reaction IrO(Cp)* → Ir(Cp)* + O* on Ir(100) by harmonic transition-state theory on rev-vdW-DF2 (remark: this method missed its lab check on barriers) → log10 of the backward rate constant in s⁻¹ (300 °C, per site at unit coverages) 4.4
reaction N₂H₄* + F* → NH₂NH* + HF* on the Pt(111) surface by harmonic transition-state theory on RPBE//rev-vdW-DF2 → log10 of the backward rate constant in s⁻¹ (300 °C, per site at unit coverages) 8.7
H-elimination step cyclo[C(CHCH₃)CHCHCHCH]* → cyclo[C(CCH₃)CHCHCHCH]* + H* on a CoSi₂(110) slab with Co/Si termination by harmonic transition-state theory on rev-vdW-DF2 (remark: this method missed its lab check on barriers; the surface itself rearranges) → log10 of the backward rate constant in s⁻¹ (300 °C, per site at unit coverages) 3.9
hydrogen transfer to the surface (Si₃H₈* → SiH₃SiH₂SiH₂* + H*) on tetragonal WSi₂(112) with Si termination and an initial Si adatom density of 9.6 nm⁻², A = 1.24 nm² by harmonic transition-state theory on optB88-vdW//rev-vdW-DF2 (remark: the same calculation in rev-vdW-DF2 missed its lab check on clean surfaces' barriers; the surface itself rearranges) → log10 of the backward rate constant in s⁻¹ (300 °C, per site at unit coverages) 2.5